1. adsorbed B atom on Ti5Si3(0001) with mixed Si–Ti termination, boron in the energetically favored site, area density 2.1 nm⁻²: BEEF-vdW on rescaled rev-vdW-DF2 geometries (remark: the same calculation in rev-vdW-DF2 missed its lab check on pure metals) energy change on dissociating gaseous BH3 into one B adatom and 3/2 H2(g) (negative if energy is released) -0.19 eV
2. isolated H2S molecule on unsupported graphene perforated by a one-ring, six-atom pore: r²SCAN+rVV10 (remark: r2SCAN+rVV10 missed its lab check on the few such cases measured; the molecule can also react with the sheet) adsorption energy E_ads in the physisorbed state (negative when bound) -0.274 eV